amorphous Si$_3$N$_4$ surface terminated with 4.3 NH$_2$ and 4.3 NH per nm², etch step (*N)3SiF + HF(g) → (*N)2SiF2 + *NH (HF breaking the Si-N back bond, with a neighbouring group of the surface as the proton's relay), at the Si that starts bonded to F at 1.61, N at 1.74, N at 1.74 and N at 1.75 Å, whose 1.74 Å bond breaks, 1.16 nm² cell; rev-vdW-DF2//r2SCAN+rVV10 (remark: not checked against measurements; a proton is already shared or passed in the adsorbed state; one patch of a glass that a learned potential made; one site of one small amorphous model; the surface is metastable, as it has a lower form); reactant adsorption energy (negative if bound) -0.86 eV
H-covered Si$_{0.5}$Ge$_{0.5}$(100) surface (2×1, 1 H on each dimer atom), etch step (*Si)Si(OH)3 + H2O(g) → *SiH + Si(OH)4(g) (H2O breaking the last Si-Si back bond; once the site has reacted with 2 H2O), at the Si that starts bonded to O at 1.63, O at 1.64, O at 1.64 and Si at 2.35 Å, whose 2.35 Å bond breaks, 1.22 nm² cell; RPBE//r2SCAN+rVV10 (remark: not checked against measurements; one random arrangement of the alloy); reactant adsorption energy (negative if bound) -0.19 eV
low-cristobalite SiO$_2$(101) carrying 4.9 single (Q³) SiOH groups per 100 Å², reaction O-SiH3* + iPrOH → O-SiH2(OiPr)* + H2 (co-reactant's ligand exchange; following O-H* + SiH3(NiPr2) → O-SiH3* + HNiPr2; the grafted Si is bonded to one O of the surface), 1.63 nm² cell; RPBE//r2SCAN+rVV10 (remark: not checked against measurements); reactant adsorption energy (negative if bound) -0.35 eV; reaction energy from separated reactants to separated products -0.77 eV; relative energy of the adsorbed product state before desorption (separated reactants = 0) -0.77 eV; energy of desorption of the volatile reaction product 0.00 eV
bare (111)B face of InAs reconstructed with 2×2 periodicity, reaction AsH3(g) → AsH2* + H* (dissociative adsorption) at two atoms of one trimer (bare As and bare As), 1.92 nm² cell; RPBE//r2SCAN+rVV10 (remark: not checked against measurements); adsorption energy before reaction (negative if bound) 0.18 eV
hydroxylated rutile SnO2(110), with 4.7 terminal OH and 4.7 bridging OH per nm², reaction O-H* + Sn(iPr)(NMe2)3 → O-Sn(iPr)(NMe2)2* + HNMe2 (first ligand exchange), 1.29 nm² cell; RPBE//r2SCAN+rVV10 (remark: not checked against measurements; sensitive to the slab's thickness); adsorption energy before reaction (negative if bound) 0.58 eV; reaction energy ΔE, separated reactants → separated products, at the most favorable site found -0.11 eV
H-saturated Si(100)-2×1 (two H per dimer, one on each Si), reaction Si-H* + Y(MeCp)3 → Si-Y(MeCp)2* + MeCpH (ligand exchange on a hydrogen-ended surface), 1.18 nm² cell; r2SCAN+rVV10 (remark: not checked against measurements); reactant adsorption energy (negative if bound) -0.65 eV; reaction energy from separated reactants to separated products 0.84 eV; ΔE$_{rxn}$ (separated reactants → separated products, best site found) 0.47 eV; relative energy of the adsorbed product state before desorption (separated reactants = 0) 0.41 eV; energy of desorption of the volatile reaction product 0.43 eV
clean cobalt (0001) surface, reaction WCl5 → WCl4* + Cl* (dissociative adsorption), 0.84 nm² cell; r2SCAN+rVV10 (remark: not checked against measurements; its electronic state is in doubt); adsorption energy before reaction (negative if bound) -4.20 eV; E$_{rxn}$ (product vs. separated reactants) -4.26 eV; energy of the product at the best site found, relative to the separated reactants -4.67 eV
clean titanium (0001) surface, reaction N2H4 → NH2* + NH2* (dissociative adsorption), 1.19 nm² cell; r2SCAN+rVV10 (remark: not checked against measurements; r2SCAN+rVV10's magnetism here may be an artefact); adsorption energy before reaction (negative if bound) -1.40 eV; E$_{rxn}$ (product vs. separated reactants) -5.46 eV
α-Al$_2$O$_3$(0001) slab with a fluorinated surface holding 15.3 F per nm², ligand transfer F* + Si(CH3)3(OCH3) → OCH3* + SiF(CH3)3, which hands OCH3 to a top Al atom (originally bonded to 3 O and 3 F), 1.37 nm² cell; RPBE//r2SCAN+rVV10 (remark: not checked against measurements); adsorption energy before reaction (negative if bound) 0.26 eV; E$_{rxn}$ for the most stable form of the surface found, isolated reactants to isolated products -0.13 eV
amorphous AlF$_3$, ligand transfer F* + AlH(CH3)2 → H* + AlF(CH3)2, which hands H to a top Al atom (originally bonded to 5 F), 1.39 nm² cell; r2SCAN+rVV10 (remark: not checked against measurements; one site of one small amorphous model); adsorption energy before reaction (negative if bound) -2.00 eV; reaction energy from the separated reactants to the separated products -0.14 eV; reaction energy with products still adsorbed, relative to the separated reactants -1.46 eV; energy to desorb the gaseous product 1.32 eV
germanium (100) surface in the 2×1 reconstruction with one fluorine atom at each end of every dimer, etch step F2(g) → F (on a further Ge and a further Ge) + F (on the site's own Ge), with the surface's Ge-Ge parted (the first reaction of F2 near the Ge-Ge back bond of (*Ge)GeF3; once the site has reacted with 2 F2), 1.28 nm² cell; r2SCAN+rVV10 (remark: not checked against measurements); reactant adsorption energy (negative if bound) -0.28 eV; energy of reaction (infinitely separated reactants to product) -5.05 eV
clean GaAs(111)A-(2×2) surface, reaction Si2H6(g) → SiH3* + SiH3* (dissociative adsorption; SiH3 goes to the Ga atom and SiH3 to the As atom) at two bonded surface atoms (bare Ga and bare As), 1.66 nm² cell; r2SCAN+rVV10 (remark: not checked against measurements); adsorption energy before reaction (negative if bound) -0.39 eV; E$_{rxn}$ (product vs. separated reactants) -0.33 eV
amorphous GaF$_3$, ligand transfer F* + Si(CH3)4 → CH3* + SiF(CH3)3, which hands CH3 to a top Ga atom (originally bonded to 5 F), 1.39 nm² cell; HSE06-D3(BJ)//r2SCAN+rVV10 (remark: not checked against measurements; one site of one small amorphous model); adsorption energy before reaction (negative if bound) -0.58 eV; reaction energy with products still adsorbed, relative to the separated reactants -0.88 eV; E$_{rxn}$ for the most stable form of the surface found, isolated reactants to isolated products -1.27 eV
uncovered monoclinic WO$_3$ (001), ligand transfer O* + CCl4 → O-CCl3* + Cl*, which hands Cl to a top W atom (originally bonded to 5 O), 1.08 nm² cell; rev-vdW-DF2//r2SCAN+rVV10 (remark: not checked against measurements); adsorption energy before reaction (negative if bound) -0.41 eV; product energy with respect to the separated reactants -0.60 eV; lowest reaction energy found among the sites, separated reactants to product -0.77 eV
hydroxylated wz-ZnO(10$\bar{1}$0) surface bearing 3.0 terminal and 3.0 bridging OH plus 3.0 H$_2$O per nm², reaction O-H* + SiH2Cl2 → O-SiH2Cl* + HCl (first ligand exchange), 1.34 nm² cell; rev-vdW-DF2//r2SCAN+rVV10 (remark: not checked against measurements); adsorption energy before reaction (negative if bound) -0.80 eV; reaction energy from separated reactants to separated products -0.32 eV; reaction energy ΔE, separated reactants → separated products, at the most favorable site found -0.37 eV; energy change from separated reactants to products still adsorbed on the surface -0.55 eV; desorption energy of the volatile product 0.23 eV
hydroxylated hexagonal La2O3(0001), with 10.0 OH per nm², reaction OH* + H2S → SH* + H2O (surface group's replacement), 1.20 nm² cell; ωB97M-V//r2SCAN+rVV10 (remark: not checked against measurements); adsorption energy before reaction (negative if bound) -0.37 eV